Calculated properties

ordered MgSn₀.₇₅Ge₀.₂₅As₂ (No. 1), uniaxially strained by +2% along [001]
functional: hybrid DFT (HSE06)
atomic volume: 27 Å^3/atom

BiCuBaS₃ (No. 11), +1.5% strain along [010], no Poisson relaxation
functional: GW (G₀W₀@r2SCAN)
theoretical energy band gap: 1.4 eV